We ran r2SCAN on interstitial Ag in alpha-aluminium oxide in R-3c, #167 (minimum-energy configuration at every charge state) (remark: the supercell may bias an open shell's anisotropy; not checked against measurements) and found that its lowest eigenvalue of the elastic dipole tensor in charge state +2, with the Fermi level at the VBM (positive for lattice expansion) is 19.1 eV, its intermediate principal double-force moment of the defect (elastic dipole, positive = expansive), charge +2, Fermi level at the top of the valence band is 22.4 eV and its P_1 in the +2 charge state for E_F = E_v (elastic dipole principal values ordered P_1 ≥ P_2 ≥ P_3, positive for dilatation of the crystal) is 50.3 eV.
We ran r2SCAN on the complex formed by substitutional La on the Zr site and interstitial H in ordered Hf0.5Zr0.5O2 in Pc, #7 (ordered alloy, lowest-energy configuration for each charge state) (remark: not checked against measurements) and found that its lowest eigenvalue of the elastic dipole tensor in charge state -2, with the Fermi level at the VBM (positive for lattice expansion) is 13.2 eV, its intermediate principal double-force moment of the defect (elastic dipole, positive = expansive), charge -2, Fermi level at the top of the valence band is 18.3 eV and its P_1 in the -2 charge state for E_F = E_v (elastic dipole principal values ordered P_1 ≥ P_2 ≥ P_3, positive for dilatation of the crystal) is 31.9 eV.
When the complex formed by substitutional C on the O site and substitutional Ti on the Zr site in monoclinic zirconium oxide (minimum-energy configuration at every charge state) is calculated with HSE06 (remark: not checked against measurements), the lowest eigenvalue of the elastic dipole tensor in charge state +4, with the Fermi level at the VBM (positive for lattice expansion) is 2.2 eV, the intermediate principal double-force moment of the defect (elastic dipole, positive = expansive), charge +4, Fermi level at the top of the valence band is 17.6 eV and the P_1 in the +4 charge state for E_F = E_v (elastic dipole principal values ordered P_1 ≥ P_2 ≥ P_3, positive for dilatation of the crystal) is 20.1 eV.
We ran HSE06 on the complex formed by substitutional P on the Si site and substitutional P on the Si site in ZrSiO4 (zirconium(IV) silicate) in I41/amd, #141 (minimum-energy configuration at every charge state) (remark: the pair may not be bound; not checked against measurements) and found that its lowest eigenvalue of the elastic dipole tensor in charge state +2, with the Fermi level at the VBM (positive for lattice expansion) is -9.9 eV, its intermediate principal double-force moment of the defect (elastic dipole, positive = expansive), charge +2, Fermi level at the top of the valence band is -2.3 eV and its P_1 in the +2 charge state for E_F = E_v (elastic dipole principal values ordered P_1 ≥ P_2 ≥ P_3, positive for dilatation of the crystal) is -2.1 eV.
We ran DD-r2SCAN on the complex formed by substitutional C on the O site and substitutional S on the O site in quartz (silicon(IV) oxide) in P3221, #154 (minimum-energy configuration at every charge state) (remark: not checked against measurements) and found that its P_min (q = 0), lowest principal value of the elastic dipole tensor P_ij (P > 0 for expansion) is -3.3 eV, its intermediate eigenvalue of the elastic dipole tensor in charge state 0 (positive for lattice expansion) is 5.8 eV and its highest principal component of the elastic dipole tensor, P_max (charge state 0, positive for expansion of the host) is 7.2 eV.
When B on Ga's site next to S on N's site in wurtzite GaN in P63mc (in its lowest form at each charge) is calculated with HSE06 (remark: not checked against measurements), the lowest eigenvalue of the elastic dipole tensor in charge state +1, with the Fermi level at the VBM (positive for lattice expansion) is -3.6 eV, the intermediate principal double-force moment of the defect (elastic dipole, positive = expansive), charge +1, Fermi level at the top of the valence band is -2.1 eV and the P_1 in the +1 charge state for E_F = E_v (elastic dipole principal values ordered P_1 ≥ P_2 ≥ P_3, positive for dilatation of the crystal) is 5.3 eV.
When the complex formed by substitutional F on the O site and substitutional Nb on the Hf site in monoclinic hafnium dioxide in P21/c, #14 (minimum-energy configuration at every charge state) is calculated with HSE06 (remark: the supercell may bias an open shell's anisotropy; not checked against measurements), the lowest eigenvalue of the elastic dipole tensor in charge state +1, with the Fermi level at the VBM (positive for lattice expansion) is -5.7 eV, the intermediate principal double-force moment of the defect (elastic dipole, positive = expansive), charge +1, Fermi level at the top of the valence band is -0.6 eV and the P_1 in the +1 charge state for E_F = E_v (elastic dipole principal values ordered P_1 ≥ P_2 ≥ P_3, positive for dilatation of the crystal) is 1.5 eV.
When S on Si's site next to a vacancy of Si in 4H-SiC in P63mc (in the lowest form on its migration path) is calculated with PBEsol (remark: a rival form or path lies close; the supercell may bias an open shell's anisotropy; not checked against measurements), the lowest eigenvalue of the elastic dipole tensor in charge state +1, with the Fermi level at the VBM (positive for lattice expansion) is -30.1 eV, the intermediate principal double-force moment of the defect (elastic dipole, positive = expansive), charge +1, Fermi level at the top of the valence band is -8.7 eV and the P_1 in the +1 charge state for E_F = E_v (elastic dipole principal values ordered P_1 ≥ P_2 ≥ P_3, positive for dilatation of the crystal) is -0.7 eV.
When the complex formed by substitutional As on the Te site and a Te vacancy in sphalerite-type cadmium(II) telluride (minimum-energy configuration at every charge state) is calculated with r2SCAN (remark: not checked against measurements), the lowest eigenvalue of the elastic dipole tensor in charge state +1, with the Fermi level at the VBM (positive for lattice expansion) is 4.0 eV, the intermediate principal double-force moment of the defect (elastic dipole, positive = expansive), charge +1, Fermi level at the top of the valence band is 4.0 eV and the P_1 in the +1 charge state for E_F = E_v (elastic dipole principal values ordered P_1 ≥ P_2 ≥ P_3, positive for dilatation of the crystal) is 4.3 eV.
We ran r2SCAN on the complex formed by substitutional Al on the Si site and a N vacancy in Si2N2O (disilicon dinitride oxide) in Cmc21, #36 (minimum-energy configuration at every charge state) (remark: the supercell may bias an open shell's anisotropy; not checked against measurements) and found that its lowest eigenvalue of the elastic dipole tensor in charge state -1, with the Fermi level at the VBM (positive for lattice expansion) is -4.8 eV, its intermediate principal double-force moment of the defect (elastic dipole, positive = expansive), charge -1, Fermi level at the top of the valence band is 7.1 eV and its P_1 in the -1 charge state for E_F = E_v (elastic dipole principal values ordered P_1 ≥ P_2 ≥ P_3, positive for dilatation of the crystal) is 14.6 eV.
We ran HSEsol on the complex formed by substitutional Mg on the Ga site and an As vacancy in cubic gallium monoarsenide (minimum-energy configuration at every charge state) (remark: the spin is unsure) and found that its lowest eigenvalue of the elastic dipole tensor in charge state -2, with the Fermi level at the VBM (positive for lattice expansion) is -16.2 eV, its intermediate principal double-force moment of the defect (elastic dipole, positive = expansive), charge -2, Fermi level at the top of the valence band is -12.9 eV and its P_1 in the -2 charge state for E_F = E_v (elastic dipole principal values ordered P_1 ≥ P_2 ≥ P_3, positive for dilatation of the crystal) is -0.7 eV.
When substitutional Fe in α-germanium (minimum-energy configuration at every charge state) is calculated with r2SCAN, the lowest eigenvalue of the elastic dipole tensor in charge state -2, with the Fermi level at the VBM (positive for lattice expansion) is 0.2 eV, the intermediate principal double-force moment of the defect (elastic dipole, positive = expansive), charge -2, Fermi level at the top of the valence band is 0.2 eV and the P_1 in the -2 charge state for E_F = E_v (elastic dipole principal values ordered P_1 ≥ P_2 ≥ P_3, positive for dilatation of the crystal) is 1.9 eV.
When substitutional Rh on the Ge site in rutile germanium oxide (minimum-energy configuration at every charge state) is calculated with r2SCAN (remark: not checked against measurements), the lowest eigenvalue of the elastic dipole tensor in charge state -1, with the Fermi level at the VBM (positive for lattice expansion) is 5.2 eV, the intermediate principal double-force moment of the defect (elastic dipole, positive = expansive), charge -1, Fermi level at the top of the valence band is 9.8 eV and the P_1 in the -1 charge state for E_F = E_v (elastic dipole principal values ordered P_1 ≥ P_2 ≥ P_3, positive for dilatation of the crystal) is 13.1 eV.
When the complex formed by substitutional C on the N site and substitutional C on the Si site in β-trisilicon tetranitride (minimum-energy configuration at every charge state) is calculated with HSE06 (remark: not checked against measurements), the lowest eigenvalue of the elastic dipole tensor in charge state -3, with the Fermi level at the VBM (positive for lattice expansion) is -2.1 eV, the intermediate principal double-force moment of the defect (elastic dipole, positive = expansive), charge -3, Fermi level at the top of the valence band is 11.4 eV and the P_1 in the -3 charge state for E_F = E_v (elastic dipole principal values ordered P_1 ≥ P_2 ≥ P_3, positive for dilatation of the crystal) is 14.5 eV.
When the complex formed by substitutional Au and interstitial H in diamond cubic elemental silicon in Fd-3m, #227 (minimum-energy configuration at every charge state) is calculated with HSE06 (remark: the spin is unsure), the P_min (q = 0), lowest principal value of the elastic dipole tensor P_ij (P > 0 for expansion) is 0.7 eV, the intermediate eigenvalue of the elastic dipole tensor in charge state 0 (positive for lattice expansion) is 1.9 eV and the highest principal component of the elastic dipole tensor, P_max (charge state 0, positive for expansion of the host) is 9.6 eV.
When the complex formed by substitutional Ge on the Al site and substitutional Li on the Al site in 2H-aluminium nitride (minimum-energy configuration at every charge state) is calculated with r2SCAN (remark: the spin is unsure; not checked against measurements), the lowest eigenvalue of the elastic dipole tensor in charge state +1, with the Fermi level at the VBM (positive for lattice expansion) is 1.0 eV, the intermediate principal double-force moment of the defect (elastic dipole, positive = expansive), charge +1, Fermi level at the top of the valence band is 5.4 eV and the P_1 in the +1 charge state for E_F = E_v (elastic dipole principal values ordered P_1 ≥ P_2 ≥ P_3, positive for dilatation of the crystal) is 10.0 eV.
We ran r2SCAN on the complex formed by substitutional Ag on the Zn site and substitutional Na on the Zn site in zinc-blende ZnS in F-43m, #216 (minimum-energy configuration at every charge state) (remark: not checked against measurements) and found that its lowest eigenvalue of the elastic dipole tensor in charge state -1, with the Fermi level at the VBM (positive for lattice expansion) is 5.5 eV, its intermediate principal double-force moment of the defect (elastic dipole, positive = expansive), charge -1, Fermi level at the top of the valence band is 10.4 eV and its P_1 in the -1 charge state for E_F = E_v (elastic dipole principal values ordered P_1 ≥ P_2 ≥ P_3, positive for dilatation of the crystal) is 10.8 eV.
We ran r2SCAN on the complex formed by substitutional P on the Te site and interstitial H in zinc-blende ZnTe (minimum-energy configuration at every charge state) (remark: not checked against measurements) and found that its P_min (q = 0), lowest principal value of the elastic dipole tensor P_ij (P > 0 for expansion) is -2.4 eV, its intermediate eigenvalue of the elastic dipole tensor in charge state 0 (positive for lattice expansion) is -2.4 eV and its highest principal component of the elastic dipole tensor, P_max (charge state 0, positive for expansion of the host) is 0.3 eV.
When the complex formed by substitutional N on the O site and substitutional Sc on the Mg site in periclase (magnesium monoxide) (minimum-energy configuration at every charge state) is calculated with HSE06 (remark: not checked against measurements), the P_min (q = 0), lowest principal value of the elastic dipole tensor P_ij (P > 0 for expansion) is 6.9 eV, the intermediate eigenvalue of the elastic dipole tensor in charge state 0 (positive for lattice expansion) is 6.9 eV and the highest principal component of the elastic dipole tensor, P_max (charge state 0, positive for expansion of the host) is 7.4 eV.
When the complex formed by substitutional Al and interstitial C in cubic diamond (carbon) (minimum-energy configuration at every charge state) is calculated with HSE06, the P_min (q = 0), lowest principal value of the elastic dipole tensor P_ij (P > 0 for expansion) is 25.8 eV, the intermediate eigenvalue of the elastic dipole tensor in charge state 0 (positive for lattice expansion) is 55.7 eV and the highest principal component of the elastic dipole tensor, P_max (charge state 0, positive for expansion of the host) is 84.5 eV.
When a Pd-vacancy complex in bcc elemental tantalum (in the most stable geometry along its diffusion pathway) is calculated with r2SCAN (remark: the same calculation in PBEsol missed its lab check), the minimum principal component of the elastic dipole tensor (positive = expansive) is -15.4 eV, the intermediate eigenvalue of the elastic dipole tensor (positive for lattice expansion) is -15.4 eV and the maximum eigenvalue of the elastic dipole tensor P_ij (positive = expansive) is -14.6 eV.
When the complex formed by substitutional B on the Si site and substitutional P on the Si site in HfSiO4 (hafnium(IV) silicate) in I41/amd, #141 (minimum-energy configuration at every charge state) is calculated with DD-r2SCAN (remark: the supercell may bias an open shell's anisotropy; not checked against measurements), the lowest eigenvalue of the elastic dipole tensor in charge state +1, with the Fermi level at the VBM (positive for lattice expansion) is -20.4 eV, the intermediate principal double-force moment of the defect (elastic dipole, positive = expansive), charge +1, Fermi level at the top of the valence band is -12.0 eV and the P_1 in the +1 charge state for E_F = E_v (elastic dipole principal values ordered P_1 ≥ P_2 ≥ P_3, positive for dilatation of the crystal) is -4.8 eV.
When the complex formed by substitutional Zr on the Y site and interstitial O in cubic yttrium(III) oxide in Ia-3, #206 (minimum-energy configuration at every charge state) is calculated with r2SCAN (remark: the supercell may bias an open shell's anisotropy; unreliable, as a carrier is only weakly bound; not checked against measurements), the lowest eigenvalue of the elastic dipole tensor in charge state -2, with the Fermi level at the VBM (positive for lattice expansion) is 1.5 eV, the intermediate principal double-force moment of the defect (elastic dipole, positive = expansive), charge -2, Fermi level at the top of the valence band is 4.0 eV and the P_1 in the -2 charge state for E_F = E_v (elastic dipole principal values ordered P_1 ≥ P_2 ≥ P_3, positive for dilatation of the crystal) is 7.4 eV.
We ran HSE06 on the complex formed by substitutional Hf on the Ga site and substitutional Zn on the Ga site in monoclinic gallia (minimum-energy configuration at every charge state) (remark: not checked against measurements) and found that its P_min (q = 0), lowest principal value of the elastic dipole tensor P_ij (P > 0 for expansion) is 12.2 eV, its intermediate eigenvalue of the elastic dipole tensor in charge state 0 (positive for lattice expansion) is 13.9 eV and its highest principal component of the elastic dipole tensor, P_max (charge state 0, positive for expansion of the host) is 14.0 eV.
When interstitial Ag in rutile tin(IV) oxide (in the most stable geometry along its diffusion pathway) is calculated with PBEsol (remark: the supercell may bias an open shell's anisotropy; not checked against measurements), the lowest eigenvalue of the elastic dipole tensor in charge state +2, with the Fermi level at the VBM (positive for lattice expansion) is 12.2 eV, the intermediate principal double-force moment of the defect (elastic dipole, positive = expansive), charge +2, Fermi level at the top of the valence band is 15.3 eV and the P_1 in the +2 charge state for E_F = E_v (elastic dipole principal values ordered P_1 ≥ P_2 ≥ P_3, positive for dilatation of the crystal) is 20.4 eV.
We ran HSE06 on the complex formed by substitutional Na on the Ca site and a F vacancy in α-calcium difluoride (minimum-energy configuration at every charge state) (remark: the supercell may bias an open shell's anisotropy; not checked against measurements) and found that its lowest eigenvalue of the elastic dipole tensor in charge state -1, with the Fermi level at the VBM (positive for lattice expansion) is 2.9 eV, its intermediate principal double-force moment of the defect (elastic dipole, positive = expansive), charge -1, Fermi level at the top of the valence band is 3.2 eV and its P_1 in the -1 charge state for E_F = E_v (elastic dipole principal values ordered P_1 ≥ P_2 ≥ P_3, positive for dilatation of the crystal) is 3.2 eV.
We ran r2SCAN on the complex formed by substitutional Sc on the La site and a La vacancy in A-type lanthanum(III) oxide (in the most stable geometry along its diffusion pathway) (remark: a rival form or path lies close; not checked against measurements) and found that its lowest eigenvalue of the elastic dipole tensor in charge state -3, with the Fermi level at the VBM (positive for lattice expansion) is -1.8 eV, its intermediate principal double-force moment of the defect (elastic dipole, positive = expansive), charge -3, Fermi level at the top of the valence band is 1.7 eV and its P_1 in the -3 charge state for E_F = E_v (elastic dipole principal values ordered P_1 ≥ P_2 ≥ P_3, positive for dilatation of the crystal) is 3.1 eV.